Simulation summary

At the MGGAC level, Cd2 Hg1 Se2 Te1 in P3m1, trigonal shows an onset of strong absorption (10 per μm) of 2.577 eV, a reflectance at 589 nm of 22.41 %, a refractive index at 589 nm of 2.780, an extinction coefficient at 589 nm of 0.208, a refractive index at 193 nm of 1.735 and an extinction coefficient at 193 nm of 1.718. According to LAK, Bi2 Ge2 O7 in C2/m, monoclinic has an onset of strong absorption (10 per μm) of 4.192 eV, a reflectance at 589 nm of 12.79 %, a refractive index at 589 nm of 2.114, an extinction coefficient at 589 nm of 0.000, a refractive index at 193 nm of 2.171 and an extinction coefficient at 193 nm of 1.214. At the DFT-HSE06 level, As1 Ga8 N2 P3 Sb2 in C2, monoclinic shows an onset of strong absorption (10 per μm) of 2.509 eV, a reflectance at 589 nm of 34.11 %, a refractive index at 589 nm of 3.801, an extinction coefficient at 589 nm of 0.160, a refractive index at 193 nm of 1.903 and an extinction coefficient at 193 nm of 2.554. According to DFT-r2SCAN, As4 Ge1 S8 in F$\bar{4}$3m, cubic (at 3 GPa) has an onset of strong absorption (10 per μm) of 1.871 eV, a reflectance at 589 nm of 39.34 %, a refractive index at 589 nm of 4.193, an extinction coefficient at 589 nm of 0.824, a refractive index at 193 nm of 1.679 and an extinction coefficient at 193 nm of 2.203.